Calculated properties

According to DD-r2SCANH with spin-orbit coupling, GaAlSb₂ (#31) has a lowest direct band-to-band transition energy minus band gap in DD-r2SCANH of 0.18 eV.
According to r2SCAN, from the Fermi surface, Hf₂GaAl (#109) has a ⟨ħω_p⟩ of 3.48 eV.
At the DFT-r2SCAN level, Sr5Ir16O32 (Cm) shows a formation enthalpy of -1.13 eV atom⁻¹.
According to DFT-PBEsol, a (111) slab of Zr₄NiGe (#97) (nonmagnetic calculation) has an E_vac − E_F of 3.80 eV.
According to DFT-r2SCAN, Nb₂Mo₂O₁₁ (#2) has a magnetic moment per atom of 0.00 μB per atom.
At the DFT-r2SCAN level, Co₄Sn₇Ge (#38) shows a site magnetic moment (max.) of 0.57 μ_B, a μ_0M of 0.00 T, an absolute value of the spin polarization at E_F of 0.00 % and an energetic preference for ferromagnetism over the lowest-lying alternative ordering of -17 meV per magnetic atom.
According to DFT-r2SCAN, CuTl₂Pb₂ (#100) has a modulus of rigidity (G) of 7 GPa and an elastic modulus (E) of 20 GPa.
At the RPBE level, a (101̄0) slab of D019 Fe₃Sn (#194) (slab: large) shows a DFT-RPBE adsorption energy E_ads of H of -0.44 eV, a DFT-RPBE adsorption energy E_ads of Cl of -0.89 eV and a difference in energy of adsorption (H minus Cl) at the GGA-RPBE level of 0.46 eV.
At the r2SCAN+U+rVV10 level, K₂Cu₇Sn₂O₁₂ (#12) shows a B_0 of 60 GPa.
According to DFT-r2SCAN, BaLaScRuSiO₃ (#129) has a formation enthalpy of -2.65 eV atom⁻¹.
At the r2SCAN+rVV10 level, CaSc₂Te₄ (#10) shows a modulus of rigidity (G) of 26 GPa and an elastic modulus (E) of 64 GPa.
According to r2SCAN+rVV10, Sc₃ZrSi₃Bi (#63) has a modulus of rigidity (G) of 52 GPa and an elastic modulus (E) of 131 GPa.